DFT results

LDA predicts that B1 potassium fluoride has a long-wavelength transverse optical (TO) phonon frequency of 210 cm^-1. In the lab, it shows a zone-centre TO phonon of 190 cm⁻¹ (cubic). r²SCAN predicts that titanium trisulfide (TiS$_3$) in P2$_1$/m (remark: the highest polar mode's) has a long-wavelength transverse optical (TO) phonon frequency of 569 cm^-1. r2SCAN+U gives spinel zinc manganite (remark: the highest polar mode's) a long-wavelength transverse optical (TO) phonon frequency of 615 cm^-1. HSEsol gives CaF2 in Fm-3m a long-wavelength transverse optical (TO) phonon frequency of 263 cm^-1. In experiments on CaF2 (Fm-3m), the zone-centre TO phonon is 261 cm⁻¹ (cubic, 298 K).